Computed values

At the DFT (r2SCAN) level, KAuF6 (R-3) shows a total magnetic moment per atom of 0.0 μB per atom.